Calculated properties

- Ru₂Co₃Al₅ [P4/mmm, No. 123]: DFT-PBEsol mean atomic volume 12 Å^3/atom
- Sr₂IrGaO₆ [C2/m, No. 12]: DFT (LDA) density of states N(E) averaged over approximately EF ± 0.4 eV 0.565 states/eV per atom, spin polarization near the Fermi level -4.33 %, largest atomic spin magnetic moment 0.205 Bohr magnetons
- TaNi₄Ga [C2/m, No. 12]: MACE-MPA-0 (machine-learned potential) (remark: without LO-TO splitting) maximum zone-center phonon frequency (no LO-TO splitting) 225 1/cm
- LaAu₂ZnAl₂ [P3̄m1, No. 164], (112̄0) facet, thickness t = 8.8 Å: DFT-r2SCAN surface formation energy 1.1 J/m²
- LiNbO3-type magnesium metastannate, (112̄0) facet, thickness t = 5.3 Å: DFT-HSE06 conduction band minimum below the vacuum level 4.4 eV
- YAlSi, slab model of the (110) surface, thickness t ≈ 7 Å (ordered-cell indices), Cd substitution at the outermost Al sites: SOGGA density of states N(E) averaged over approximately EF ± 0.2 eV 0.568 states/eV per atom
- Sn₅S₆Se₄ [P3̄m1, No. 164], neutral Se vacancy (site 2 of 2), relative to the pure elements, supercell of 45 atoms: PBEsol+D3(BJ) (remark: doubtful: it includes the strain energy of another functional's geometry) formation enthalpy 1.5 eV
- VW₃N₄ [Imm2, No. 44], (100) facet, thickness t = 4.2 Å: DFT-PBEsol surface formation energy 2.7 J/m²
- InBP₂ [P3m1, No. 156], substitutional Cd on the In site (site 1 of 2), on 1 of 8 sublattice sites: WC (remark: doubtful: it includes the strain energy of another functional's geometry) ΔE_sub -0.2 eV
- Nb₄Rh₄As₃P [Pm, No. 6]: DFT-r2SCAN average distance from P to its 9 nearest neighbors 2.553 Å, average distance from As to its 9 nearest neighbors 2.618 Å
- La₂Ir₃PdAl₄ [P4̄m2, No. 115]: DFT-HSE06 density of states N(E) averaged over approximately EF ± 0.4 eV 0.500 states/eV per atom
- Na₂MnH₆ [Fm3̄m, No. 225]: DFT-r2SCAN electron effective mass m* 1.45 m_e
- RhBiSe [P213], (001) surface, 12.6 Å film: vdW-DF-cx VBM depth below vacuum 4.6 eV
- silver chromium thiophosphate [P2/c, No. 13], substitutional Cd on the Ag site, on 1 of 4 sublattice sites: PBEsol+DMFT (remark: not the ground state) largest local d moment surviving at long times in the paramagnet 3.709 Bohr magnetons, largest instantaneous d-shell magnetic moment 3.846 Bohr magnetons
- nickel(II) orthosilicate spinel, substitutional Fe on the Ni site, on 1 of 8 sublattice sites: DFT-PBEsol net spin magnetic moment per cell 18 Bohr magnetons, largest atomic spin magnetic moment 3.600 Bohr magnetons
- NiHgF6 [R-3], neutral Li interstitial, 32-atom cell: r2SCAN+rVV10 net spin magnetic moment per cell 1.001 Bohr magnetons, largest atomic spin magnetic moment 0.351 Bohr magnetons
- CrPS₃Te, two-dimensional (2D) nanosheet: MGGAC largest atomic spin magnetic moment 2.980 Bohr magnetons
- HfNb₂Pd₁₅Si₃ [Cmmm, No. 65]: HSE12 calculated band-gap energy 0.0 eV
- orthorhombic perovskite potassium niobium oxide, substitutional Se on the Nb site, on 1 of 6 sublattice sites: optPBE-vdW (remark: doubtful: it includes the strain energy of another functional's geometry) ΔE_sub 9.2 eV
- InNiSn [F4̄3m, No. 216], neutral Sn antisite on the In site, calculated in a cell of 24 atoms: DFT (LDA) density of states N(E) averaged over approximately EF ± 0.4 eV 0.362 states/eV per atom
- BeP2 [C2/c], Pb substituting for P (site 1 of 5), 1 in 16: DFT-HSE06 (remark: doubtful) net spin magnetic moment per cell 0.000 Bohr magnetons, largest atomic spin magnetic moment 0.000 Bohr magnetons
- Zr2AsN [P4/mmm]: r2SCAN+D3(BJ)-ATM (remark: doubtful: the cell and its end members may not have kept one structure) ΔE_mix vs. Fm3̄m ZrN and Fm3̄m ZrAs 583.4 meV atom⁻¹
- Mo₃Cr [Pm3̄n, No. 223], substitutional Co on the Cr site, on 1 of 8 sublattice sites: MACE-MPA-0 (machine-learned potential) ΔE_sub -0.3 eV
- ScAlTa2O8 [Cmmm], (100) surface, 9.7 Å film: DFT-HSE06 VBM depth below vacuum 7.1 eV
- Ca6Mg2O [Fm-3m]: DFT-HSE06 density of states N(E) averaged over approximately EF ± 0.2 eV 0.545 states/eV per atom
- Pt₅Cu₄ [P1, No. 1]: r2SCAN+D3(BJ)-ATM density of states N(E) averaged over approximately EF ± 0.4 eV 0.764 states/eV per atom
- Y₃PdZn₂ [P4/mmm, No. 123], (110) facet, thickness t = 9.9 Å: DFT-r2SCAN mean nearest-neighbor separation 2.933 Å, extent of the slab's atomic coordinates along the surface normal 7.562 Å, minimum interatomic distance 2.832 Å
- Ru₂IrCuAl₄ [P4/mmm, No. 123], neutral Ir vacancy, calculated in a cell of 32 atoms: DFT (LDA) density of states N(E) averaged over approximately EF ± 0.4 eV 0.316 states/eV per atom
- InGaO₂ [R3̄m, No. 166], (112̄0) facet, thickness t = 7.5 Å: r2SCAN+D3(BJ)-ATM (remark: doubtful) workfunction 4.1 eV
- InVO4, (001) film, about 7 Å thick, with Se for the outermost O: DFT-PBEsol density of states N(E) averaged over approximately EF ± 0.2 eV 0.395 states/eV per atom, spin polarization near the Fermi level 56.88 %
- galena (lead(II) sulfide) [Fm3̄m, No. 225], substitutional Se on the S site, 3.7% Se-doped: DFT-PBEsol calculated ε(lowest unoccupied) − ε(highest occupied) 0.190 eV
- Mg₃YSc₃ [P6₃/m, No. 176]: PET-OMAD-S (machine-learned potential) ΔEf 0.0 eV per atom